gaseous Ta(NMe2) / ωB97M(2)//PBE0-D3(BJ) / energy of the quintet relative to the triplet: 35.4 kJ/mol / energy of the broken-symmetry singlet relative to the triplet: 31.0 kJ/mol